First-principles data

Compound & System & Method & Remark & E$_{sol}$(Ce) per Ce, fluorite CeO$_{2}$ absorbed, monoclinic ZrO$_{2}$ expelled [eV per Ce] & Absolute difference in vacuum-level step between the doped and undoped films [eV] \\
\hline
a free-standing (001) film of 6 cation layers cut from monoclinic (P21/c) ZrO2 & 2×1 cell, bare, doped with 1 Ce for Zr per 54 Å² cell, dopants in the middle layers & r2SCAN+rVV10 & not checked against measurements & 0.487 & 0.08 \\